{"formula": "Ta2Ti3NbW8Cr2", "sg": "Pm", "xc": "PET-OMat-S (machine-learned potential)", "formation enthalpy [eV atom⁻¹]": 0.02}
{"formula": "MnPdS2 (11-20) surface", "sg": "R-3m", "case": "4.7 Å thin film", "xc": "MACE-MPA-0 (machine-learned potential)", "surface energy σ [J m-2]": 0.67}
{"formula": "Sr4PbO6", "sg": "R-3c", "xc": "DFT (r2SCAN)", "formation enthalpy [eV atom⁻¹]": -2.53}
{"formula": "ordered NbWS0.5Te3.5", "sg": "P3m1", "case": "Cl-on-S substitution (ClS), 1 out of 4", "xc": "vdW-DF2", "density of states within about 0.4 eV of the Fermi energy [states/eV per atom]": 0.526}
{"formula": "TiNbSi4 (110) surface", "sg": "C2/m", "case": "10.2 Å thin film", "xc": "HSEsol", "density of states within about 0.2 eV of the Fermi energy [states/eV per atom]": 0.284}
{"formula": "Zr4PtZn (100) surface", "sg": "C2/m", "case": "10.9 Å thin film", "xc": "DFT (r2SCAN)", "remark": "doubtful: it includes the strain energy of another functional's geometry", "surface energy σ [J m-2]": 2.14}
{"formula": "ordered ScTe0.5Se0.5", "sg": "P-6m2", "xc": "PET-OMat-S (machine-learned potential)", "GH [GPa]": 34.25, "VRH Young's modulus [GPa]": 88.00, "stiffness matrix element C11 [GPa]": 94.08, "stiffness matrix element C12 [GPa]": 34.04, "stiffness matrix element C13 [GPa]": 68.88, "stiffness matrix element C33 [GPa]": 121.7}
{"formula": "YbNi4As2", "sg": "P42/mnm", "xc": "hybrid DFT (HSE06)", "remark": "doubtful: it includes the strain energy of another functional's geometry", "formation enthalpy [eV atom⁻¹]": -0.53}